Calculated properties

Within mBEEF, BaPd<sub>2</sub>Te<sub>4</sub> in P2<sub>1</sub>/m, no. 11 (remark: doubtful: it includes the strain energy of another functional's geometry) is found to have a formation energy of -0.9 eV/atom.
Pb<sub>4</sub>ZnS<sub>3</sub>Se<sub>2</sub> in I4mm, no. 107 (on the lattice of Pb4CdS3Se2) was studied in HSE06 hybrid DFT, where its computed band gap equals 1.0 eV.
CdCoAl<sub>4</sub>O<sub>8</sub> in F-43m, no. 216 was studied in HSE06 hybrid DFT, where its formation energy equals -2.6 eV/atom.
Within DFT (PBEsol), Sr<sub>2</sub>Ag<sub>2</sub>MnO<sub>2</sub>Se<sub>2</sub> in I4/mmm, no. 139 is found to have a volume of 18 Å³/atom.
Within DFT (PBEsol), Ca3Al3Si2NbO14 in P321 (remark: doubtful) is found to have an electron effective mass of 2.50 m_e.
C<sub>2</sub>F<sub>3</sub>N in P2<sub>1</sub>/c, no. 14 (at 1.5 GPa) was studied in rVV10, where its electron effective mass equals 2.65 m_e.
Within DFT-LDA, AuInO<sub>2</sub> in R-3m, no. 166 (on the lattice of AgInO2) is found to have a density of states within about 0.2 eV of the Fermi level of 0.159 states/eV per atom and a mean Fermi velocity of 2.023 10⁵ m/s.
Within HSE06 hybrid DFT, SnSiP2 in I-42d is found to have a density of states within about 0.2 eV of the Fermi level of 0.040 states/eV per atom.